First-principles data

Calculations on TaNbC [Cm] with LAK (remark: doubtful: it includes the strain energy of another functional's geometry) yield a ΔH_mix relative to Nb2C (P-31m) and Ta2C (P-31m) of -0.967 meV atom⁻¹.